Computed values

Measurements on SnO2 (cassiterite, P42/mnm) find a density of 6.9 g/cm³ (average for mineral).
Task: estimate the HSE result for SnO2 (#62).
Answer: cell length a 9.178 Å, unit cell dimension b 3.177 Å, c 11.20 Å, ρ 6.130 g/cc, mean nearest-neighbour (NN) spacing 2.057 Å and shortest interatomic distance 2.052 Å

Q: What does r²SCAN give for substitutional Au on the Rh site in TiIr6Rh (#225) (1 in 4)?
A: The cell length a is 7.705 Å, the mean dopant–neighbour distance over the 12 closest atoms is 2.770 Å and the relative change in mean atomic volume is 0.823 %.

Task: estimate the r²SCAN result for Ag5In (#189).
Answer: cell length a 5.075 Å and c 4.829 Å

Q: What does r²SCAN give for In2AsSb (#1)?
A: The cell length a is 4.471 Å, the unit cell dimension b is 7.756 Å and the c is 7.773 Å.

Q: What does r²SCAN give for MgNiIn (Pnma)?
A: The cell length a is 8.472 Å, the unit cell dimension b is 4.326 Å, the c is 6.153 Å, the ρ is 5.827 g/cc, the mean nearest-neighbour (NN) spacing is 2.570 Å and the shortest interatomic distance is 2.552 Å.

Q: What does GGA-PBEsol give for MnNiS2O8 (#164)?
A: The cell length a is 5.067 Å, the c is 6.147 Å, the ρ is 3.714 g/cc, the mean nearest-neighbour (NN) spacing is 1.594 Å and the mean interatomic distance between nickel and its 6 nearest neighbouring atoms is 2.027 Å.

Task: estimate the r²SCAN result for substitutional Cl on the Se site (next to 3 Cr and 1 Mn) in AgCr4MnSe8 (#119) (1 in 16).
Answer: cell length a 7.550 Å, c 10.68 Å, mean dopant–neighbour distance over the 4 closest atoms 2.628 Å and relative change in mean atomic volume 0.478 %

Q: What does r²SCAN give for substitutional Hg on the Al site in ScIn2AlN4 (#160) (1 in 4)?
A: The cell length a is 3.212 Å, the c is 31.12 Å, the mean dopant–neighbour distance over the 6 closest atoms is 2.329 Å and the relative change in mean atomic volume is 3.264 %.